DFT results

We ran PET-OMat-S (machine-learned potential) on Al<sub>4</sub>HfZrC<sub>5</sub> (R3m) (-1.5% biaxial strain in the (0001) plane) and found that its E(ε) − E(0) is 7.876 meV per atom and its ⟨σ<sub>∥</sub>⟩ (tension positive) is -7.198 GPa.
When Ti<sub>2</sub>NbTa<sub>2</sub>C<sub>5</sub> (R3m) (-3% uniaxial strain along [0001], other dimensions held) is calculated with MACE-MPA-0 (machine-learned potential), the E(ε) − E(0) is 17.93 meV per atom and the tension-positive uniaxial stress is -18.07 GPa.
We ran MACE-MPA-0 (machine-learned potential) on LuAuGe (P6<sub>3</sub>mc) (-1% uniaxial strain along [0001]) and found that its E(ε) − E(0) is 0.475 meV per atom and its tension-positive uniaxial stress is -0.746 GPa.
We ran LDA on Mg<sub>6</sub>CdZnSe<sub>8</sub> (Cmmm) (+1% biaxial strain in the (100) plane) and found that its E(ε) − E(0) is 1.648 meV per atom and its ⟨σ<sub>∥</sub>⟩ (tension positive) is 1.415 GPa.
When alpha-Cr<sub>2</sub>O<sub>3</sub> (+2% biaxial strain in the (10-10) plane, other dimensions held) is calculated with rigid-ion Morse (force field), the E(ε) − E(0) is 12.64 meV per atom and the ⟨σ<sub>∥</sub>⟩ (tension positive) is 9.882 GPa.
We ran PBEsol on a free-standing 2D crystal of PtSSe (+4.8% biaxial strain in its plane) and found that its E(ε) − E(0) is 52.57 meV per atom and its mean in-plane stress (σ<sub>xx</sub> + σ<sub>yy</sub>)/2 (negative in compression) is 4.336 N/m.
When CdI2-type MgI<sub>2</sub> (+1.6% biaxial strain in the (0001) plane) is calculated with LDA, the E(ε) − E(0) is 2.849 meV per atom and the ⟨σ<sub>∥</sub>⟩ (tension positive) is 0.920 GPa.
When PbZrO<sub>3</sub> (Amm2) (+2% biaxial strain in the (001) plane) is calculated with PBE, the E(ε) − E(0) is 8.647 meV per atom and the ⟨σ<sub>∥</sub>⟩ (tension positive) is 4.732 GPa.